{"compound": "Ag4 Al1", "space_group": "Immm, No. 71", "system": "at 5 GPa", "method": "DFT-PBEsol", "density of states within about 0.2 eV of the Fermi energy [states/eV per atom]": 0.239}
{"compound": "In5N4Sb", "space_group": "R3m", "method": "LAK", "density of states within about 0.2 eV of the Fermi energy [states/eV per atom]": 0.115}
{"compound": "CoB", "space_group": "P63/mmc", "system": "on the lattice of IrB", "method": "DFT-HSE06", "remark": "doubtful", "density of states within about 0.2 eV of the Fermi energy [states/eV per atom]": 0.163, "maximum atom-resolved spin moment [μ_B]": 0.000}
{"compound": "Nb1 O6 Sr2 Ti1", "space_group": "I4/m, No. 87", "method": "DFT-HSE06", "density of states within about 0.2 eV of the Fermi energy [states/eV per atom]": 0.191}
{"compound": "ordered HfTa0.5Nb0.5C2", "space_group": "Cmmm, No. 65", "method": "WC", "density of states within about 0.2 eV of the Fermi energy [states/eV per atom]": 0.288}
{"compound": "Hf2ScN", "space_group": "P63/mmc", "system": "+2.4% uniaxial strain along [11-20]", "method": "DFT-PBEsol", "density of states within about 0.2 eV of the Fermi energy [states/eV per atom]": 1.018, "E_strained − E_unstrained [meV/atom]": 6.405, "uniaxial tensile stress (negative in compression) [GPa]": 5.012}
{"compound": "Co1 Fe2", "space_group": "I4/mmm, No. 139", "system": "at 8 GPa", "method": "OFR2", "density of states within about 0.2 eV of the Fermi energy [states/eV per atom]": 0.476, "Fermi velocity averaged over the Fermi surface [10⁵ m/s]": 4.747, "spin polarization near the Fermi level [%]": -43.66, "maximum atom-resolved spin moment [μ_B]": 2.642}
{"compound": "rutile VO2", "space_group": "P42/mnm", "method": "DFT (LDA)", "density of states within about 0.2 eV of the Fermi energy [states/eV per atom]": 0.534, "spin polarization near the Fermi level [%]": 73.86, "maximum atom-resolved spin moment [μ_B]": 1.078}
{"compound": "Mo2GaC MAX phase", "system": "-2% uniaxial strain along [1-100]", "method": "AM05", "density of states within about 0.2 eV of the Fermi energy [states/eV per atom]": 0.535, "E_strained − E_unstrained [meV/atom]": 3.919, "uniaxial tensile stress (negative in compression) [GPa]": -4.860}
{"compound": "Hf2 O1 Se1", "space_group": "R3m, No. 160", "method": "DFT-PBEsol", "density of states within about 0.2 eV of the Fermi energy [states/eV per atom]": 0.437, "Fermi velocity averaged over the Fermi surface [10⁵ m/s]": 4.688, "polycrystalline shear modulus in the Voigt-Reuss-Hill approximation [GPa]": 63.76, "Young's modulus E in the Hill approximation [GPa]": 169.3, "elastic tensor component C11 [GPa]": 242.0, "elastic tensor component C12 [GPa]": 82.86}
{"compound": "Ca2 Cd1 Rh3", "space_group": "R-3m, No. 166", "system": "on the lattice of Ca2Rh3Zn", "method": "r²SCAN+D3(BJ)", "density of states within about 0.2 eV of the Fermi energy [states/eV per atom]": 0.582}
{"compound": "Cu3 Pt1", "space_group": "Pm-3m, No. 221", "system": "+2.4% biaxial strain in the (001) plane, other dimensions held", "method": "DFT-PBEsol", "density of states within about 0.2 eV of the Fermi energy [states/eV per atom]": 0.489, "Fermi velocity averaged over the Fermi surface [10⁵ m/s]": 5.527, "E_strained − E_unstrained [meV/atom]": 16.46, "average of the two in-plane principal stresses (tension taken as positive) [GPa]": 8.761}